Crystal  Space group  Case  Functional  Remark  Result
cadmium iron oxide (CdFe₂O₄)  #141  under +4.5% shear between [110] and [001]  PET-OMat-S (machine-learned potential)  doubtful  energy relative to the unstrained cell 5.529 meV/atom; shear stress 3.206 GPa
Al₃P₂As  #44  +1% uniaxial deformation along [001]  AM05  -  energy relative to the unstrained cell 0.531 meV/atom; uniaxial stress, positive in tension 0.812 GPa
zinc-blende HgSe  F-43m  +2.4% biaxial strain in the (111) plane, other dimensions held  DFT-LDA  -  energy relative to the unstrained cell 12.40 meV/atom; mean in-plane stress, positive in tension 2.793 GPa
LaCo₃B₄O₁₂  #155  under biaxial strain of +3% in the (0001) plane, other dimensions fixed  SevenNet-l3i5 (machine-learned potential)  -  energy relative to the unstrained cell 18.14 meV/atom; mean in-plane stress, positive in tension 9.083 GPa
CaMgZn₄As₄  #10  under +2.25% shear between [100] and [010]  DFT (PBE)  -  energy relative to the unstrained cell 0.620 meV/atom; shear stress 0.426 GPa
Ta₂MoReS₈  #8  under biaxial strain of +2.4% in the (100) plane, other dimensions fixed  PBE+D3(BJ)  -  energy relative to the unstrained cell 15.69 meV/atom; mean in-plane stress, positive in tension 5.932 GPa
ordered Ge₀.₅Si₀.₅O₂  #173  [0001] axis strained by +3%, remaining dimensions unchanged  rigid-ion Morse (force field)  doubtful  energy relative to the unstrained cell 10.66 meV/atom; uniaxial stress, positive in tension 5.949 GPa
ordered Sn₀.₅Ge₀.₅  #156  (0001) in-plane biaxial strain of -1%  DFT-LDA  -  energy relative to the unstrained cell 1.769 meV/atom; mean in-plane stress, positive in tension -1.055 GPa